Within r2SCAN+rVV10, triclinic Be3PoBr4 (space group P1) is found to have a net magnetization of 0.00 μB per atom.
tetragonal ZnInGaTe4 (space group I-4) was studied in HSE06, where its computed minimum direct band gap equals 1.87 eV.
Within HSE06, monoclinic PbTaF7 (space group P21/m) is found to have a volume of 14.0 Å^3/atom.
cubic ErGa3 (space group Pm-3m) was studied in r2SCAN (remark: 4f moments left out), where its net magnetization equals 0.00 μB per atom.
Within r2SCAN+rVV10, Li2SnGeS4 (space group I-42m) is found to have a net magnetization of 0.00 μB per atom.
trigonal Tl2WMoO8 (space group P3) was studied in DD-r2SCANH with spin-orbit coupling, where its DD-r²SCANH Eg(min. direct) − Eg(fundamental) equals 0.16 eV.
tetragonal LiPdH (space group P4/mmm) was studied in vdW-DF-cx, where its heat of formation equals -0.37 eV/atom.
Within PBEsol, ScTiAl6 (space group P4/mmm) is found to have a net magnetization of 0.00 μB per atom.
rhombohedral Rh3PtGaSi3 (space group R3) was studied in PBE, where its heat of formation equals -0.71 eV/atom.
rhombohedral Li4AgH3 (space group R-3m) was studied in r2SCAN, where its transparency bandwidth above the lowest plasmon energy equals 0.52 eV, its width of the photon-energy range with indefinite permittivity equals 2.06 eV, its chroma equals 39, its CIE 1976 lightness (L*) equals 77, its redness (a*) equals -3 and its CIE 1976 colour parameter b* equals 39.
tetragonal CaPb2Sn (space group P4/mmm) was studied in r2SCAN, where its volume equals 28.7 Å^3/atom.
Within r2SCAN+rVV10, Rb3HfBiS2 (space group Imm2) is found to have a heat of formation of -1.17 eV/atom.
Within r2SCAN, rhombohedral Cs2TiH6 (space group R32) is found to have an orientation-averaged dn/dp of 94.12 10⁻³ per GPa and a maximum Brillouin figure of merit n⁷p²/(ρv) of 694.7 10⁻⁹ m² s/kg.
Within r2SCAN+rVV10, orthorhombic CsAgZnS2 (space group Cmme) is found to have a net magnetization of 0.00 μB per atom.
Within a learned potential, quasi-harmonic to first order, on a structure that the potential relaxed and DFT didn't, orthorhombic MoGaB (space group Cmcm) is found to have a direction-averaged linear CTE at room temperature (MLIP) of 8.1 ×10⁻⁶ K⁻¹, a mean linear thermal expansion coefficient from 300 to 1000 K predicted by a machine-learning potential of 9.1 ×10⁻⁶ K⁻¹, an average Grüneisen parameter at room temperature from a machine-learning potential of 1.82, a (∂P/∂T)_V at room temperature from a machine-learned interatomic potential of 5.24 MPa/K, a MLIP-predicted coefficient of thermal expansion αa at room temperature of 7.5 ×10⁻⁶ K⁻¹ and an αb (300 K, MLIP) of 12.1 ×10⁻⁶ K⁻¹.
orthorhombic Y3Rh (space group Pnma) was studied in r2SCAN, where its heat of formation equals -0.52 eV/atom.